DFT results

- PH3 adsorbate on a clean TiSi2(001) substrate (C54 phase), coverage 0.64 per nm², reacted: split into PH2 (on Si and Ti) and H (on Si and Ti), 1 P-H bond opened: RPBE (remark: not checked against measurements; the thin slab distorts; the surface is metastable, as it has a lower form; other products may be lower) reactive adsorption energy E_ads vs. gas-phase adsorbate (more negative = stronger binding) -0.82 eV
- aqueous conversion of [Sn(C5H7O2)(H2O)2]⁺ (distorted seesaw, singlet, ligand bound by 2 carbonyl O) to [Sn(C5H7O2)(H2O)]⁺ (trigonal pyramidal, singlet, ligand bound by 2 carbonyl O), balanced by liquid water; ligand, in any protonation state: acetylacetonate: r2SCAN-D4/SMD//B3LYP-D4 with no outer waters (remark: not checked against measurements) standard Gibbs energy difference (products − reactants) at 25 °C 6.3 kJ mol⁻¹
- gaseous Al(PH3)⁻, triplet, anion of: (phosphine)aluminium: ωB97X-D3(BJ) E_ZPE 0.670 eV, smallest harmonic wavenumber 257 cm^-1, harmonic wavenumber of the highest-frequency mode 2295 cm^-1
- a-InGaZnO4 obtained at a quenching rate of 270 K ps⁻¹, O atom (bonded to 1 In, 1 Ga and 2 Zn; 3.09 Å from the defect) at interstitial H (charge -1; as H on metal; nearest metals Ga at 1.6 Å, Zn at 2.3 Å, Zn at 2.5 Å, In at 3.1 Å and Ga at 3.1 Å): HSE06 on r2SCAN geometries (remark: such values missed their lab check; a learned potential made the glass; usually not the lowest form at this charge) ¹⁷O C_Q 2.96 MHz
- two-HF pathway for Hf–O cleavage in the Hf(OH)3-OHf(OH)3 model of HfO2 in aqueous solution, 1 M pre-complexed etchant, +3 explicit H2O, new metal-ligand bond forms first: ωB97M-V/SMD//B3LYP-D4 (remark: this method missed its lab check; the change with temperature is unreliable; the metal has fewer neighbors than in many solids, so may react far more easily than its film; the metal may hold too few waters; ωB97M-V's barriers on metals are below measured ones; forms with a further bridge, which can be much lower, were left out) overall free-energy barrier ΔG‡ (80 °C, largest climb from the reactants or any earlier minimum) 62.4 kJ mol⁻¹, base-10 logarithm of the per-bond Eyring rate in s⁻¹ at 80 °C and a pre-associated etchant concentration of 1 mol L⁻¹ 3.6
- single Re adatom on a free-standing pristine 1H-MoSe2 monolayer: r2SCAN+rVV10 (remark: this method missed its lab check) ΔE at the most stable site vs. bulk Re 5.45 eV, energy change on moving one Re atom from the bulk to the transition state for crossing the sheet 6.69 eV
- adsorbate-free Al(111), C atom (bonded to H and 2 C; one of 5 alike) of intact adsorbed aniline, 0.91 nm⁻² coverage: r2SCAN ΔSCF on r2SCAN+rVV10 geometries (remark: its lab check passed, but had no case like this) C 1s BE (vs. E_F, one-point calibration to experiment) 284.83 eV
- the gas-phase reaction AlH2(SiMe3) → AlH + SiHMe3: transition-state theory on CCSD(T)//PBE0-D3(BJ) (remark: not checked against measurements) log10(k∞/s⁻¹) at 200 °C -5.5, log10(k∞/s⁻¹) at 300 °C -2.4, log10(k∞/s⁻¹) at 400 °C -0.2
- gaseous Sn(NHMe)4, name: tetrakis(methylamido)tin: ωB97M-V without VV10//ωB97X-D3(BJ) (remark: not checked against measurements) orientationally averaged static electronic polarizability 18.4 Å^3
- initially clean Pt(110) after adsorption of 4.6 Cl atoms per nm², reaction Cl(g) → Cl(surface), cell area 0.87 nm²: RPBE//r2SCAN+rVV10 (remark: r2SCAN+rVV10 missed its lab check; its electronic state is in doubt; r2SCAN+rVV10's magnetism here may be an artefact) mean energy change of the reaction on going from zero to this coverage -2.86 eV
- crystalline germanium (Fd-3m) with 3.4×10²⁰ cm⁻³ of bismuth impurities occupying 0.781% of the lattice sites, neutral dopants arranged periodically, fixed undoped r2SCAN cell, without spin-orbit interaction, E_c evaluated at L: LAK on r2SCAN geometries (remark: not checked against measurements; the mass is rough, as the band is strongly mixed) Fermi-surface band velocity as a fraction of the undoped band's, corrected for folding by the dopant superlattice 0.95
- single Ti atom on freestanding 1H-phase WS2 monolayer with both S atoms removed from each of two neighbouring columns: HSE06+rVV10 on r2SCAN+rVV10 geometries (remark: not checked against measurements; assumes that the spin changes freely; leaving the opening costs more) energy barrier for passing through the monolayer from the landing site 2.95 eV
- otherwise H-covered 3C-SiC(001)-2×1, band of the Si-C stretch of CH bonded to C and Si (mixed with the motion of the slab's own bonds; 2 modes per cell) at the reacting site after the step C2H2(g) → C2H2* (at the two atoms of one dimer (bare Si and bare Si)), simulation cell of 1.5 nm²: DFT (PBEsol) (remark: not checked against measurements; the product may have lower forms; less sure, as it couples to atoms that were held) infrared band strength per cell for out-of-plane polarisation 8.2 km/mol
- H-free a-SiO_xC_y with 9 at.% C (cell composition Si42C10O64), one Ne atom, closest guest–host pair Ne···O at 2.97 Å, in one cell's bottleneck, bounded by a ring of 14 Si, 1 C and 13 O and centred 2.97 Å from the nearest atom of the glass without the guest: r2SCAN+rVV10 (remark: the glass is a bond-switching model; the top is approximate, as no saddle converged) hop distance over the barrier 2.7 Å, greatest start-to-end displacement of an atom of the glass matrix in the activated hop 0.0 Å, migration energy E_m for that individual jump from its shallower side, computed with coarser settings 0.02 eV, E_TS − E(deeper site) for that single hop at coarser settings 0.03 eV
- m-ZrO2, Ag incorporated on the Zr sublattice: HSE06 hybrid DFT highest thermodynamically stable charge state 1 e, lowest stable charge state q -3 e
- ZrC (space group Fm-3m), cleavage along the (100) plane, cleaved between atomic layers 2.36 Å apart, each surface terminated by both Zr and C: r2SCAN meta-GGA unrelaxed E_sep (opening δ = 0.15 Å) 0.139 J/m^2, unrelaxed E_sep (opening δ = 0.3 Å) 0.454 J/m^2, unrelaxed E_sep (opening δ = 0.45 Å) 0.841 J/m^2, unrelaxed E_sep (opening δ = 0.49 Å) 0.948 J/m^2, unrelaxed E_sep (opening δ = 0.6 Å) 1.239 J/m^2, unrelaxed E_sep (opening δ = 0.8 Å) 1.734 J/m^2
- Be/Sn co-substituted wurtzite GaN with cation-site fractions of 16.7% Be and 16.7% Sn, zero external stress, single Ga32Be8Sn8N48 SQS cell, lowest-lying free (unconstrained) switching path found, 48-f.u. cell: r2SCAN meta-GGA (remark: not checked against measurements) polarisation switching barrier 94.3 meV per formula unit
- the reaction CH3CH2OH* → CH3CH2O* + H* on Ir(111): rev-vdW-DF2 (remark: this method missed its lab check) transition-state energy relative to the adsorbed reactant 0.71 eV, E_a,app (from the gas-phase reactant) -0.08 eV
- structural model 2 of the SiO2 film on Si3N4, N atom (bonded to 3 Si at 1.62 to 1.75 Å; 1.6 Å from the defect's centre; 6.2 Å into the amorphous Si3N4 from the interface) at a Si dangling bond (backed by three N) (charge +1; 6.4 Å into the amorphous Si3N4 from the interface) in a stack: HSE06 hybrid DFT (remark: one small model of the interface) ground-state N partial charge from intrinsic atomic orbitals -1.11 e
- amorphous 2:1:1 indium-gallium-zinc oxide, Ga atom (bonded to 4 O at 1.82 to 1.89 Å), pristine, quenched model 3: HSE06 on r2SCAN geometries (remark: such values missed their lab check; a learned potential made the glass) ⁷¹Ga NMR quadrupolar coupling parameter C_Q 8.7 MHz
- freestanding (101)-oriented HfO2 thin film 8 cation layers thick, cut from the ferroelectric orthorhombic Pca2_1 phase, P ∥ c, OH⁻(ads) on the P+ face and H⁺(ads) on the P− face, 2 of each per 36 Å² cell: one-shot HSE06 on r2SCAN+rVV10 orbitals and geometries (remark: not checked against measurements; includes the effect of the field from its faces' net charge) slab energy in excess of the bulk crystal and free H2O at 0 K, divided by the total area of both surfaces 1.103 J/m^2, formation energy relative to monoclinic P21/c bulk and gas-phase H2O at 0 K 385.1 meV per cation, H2O uptake energy of the bare film, normalised to the number of charge pairs placed on its faces (negative if favourable) -1.881 eV
- H-capped germanium (100)-(2×1) surface, one H on each atom of the dimers, reaction PH3 → PH2* + H*, 1.28 nm² supercell, gas pressure 10 Pa: transition-state theory on optB88-vdW//r2SCAN+rVV10 (remark: r2SCAN+rVV10 missed its lab check on sticking probabilities; the product can fall back, so it assumes a further step that takes 1 s) log10(net TOF / s⁻¹) at 150 °C, without competing reactions -10.5, log10(net TOF / s⁻¹) at 250 °C, without competing reactions -10.2, log10(net TOF / s⁻¹) at 350 °C, without competing reactions -10.4, log10(net TOF / s⁻¹) at 450 °C, without competing reactions -10.5
- diamond cubic Si (space group Fd-3m), F on Si's site, neutral, 1 unpaired electron, F relaxed off the site, like an interstitial beside a vacancy: HSE06 (partly with r2SCAN force constants) + T-matrix and Boltzmann transport (remark: the same calculation in r2SCAN missed its lab check; leaves out scattering by the defect's spin or reorientation; rough, as its spin state depends on the k-points; rough, as an atom is too loosely held to be harmonic) lattice thermal conductivity (LTC) with 1 × 10^17 defects/cm^3 at T = 300 K 172 W/(m·K), lattice component of the thermal conductivity at 300 K with 1 × 10¹⁸ defects per cm³ 160 W/(m·K), 300 K lattice thermal conductivity at a defect density of 1E19 cm-3 115 W/(m·K), 300 K lattice thermal conductivity at a defect density of 1E20 cm-3 50.1 W/(m·K)
- a-SiO2, one He atom, at one cell's limiting aperture, a ring window of 7 Si and 7 O atoms, centered 2.12 Å from the closest atom of the undeformed glass, nearest contact He–O 2.35 Å: r2SCAN on r2SCAN+rVV10 geometries (remark: not checked against measurements; a learned potential made the glass) permeation energy barrier ΔE_perm (top of the easiest pathway through the glass, with the free gas as zero) 0.23 eV, percolation barrier for diffusion through the glass, measured from the deepest site 0.24 eV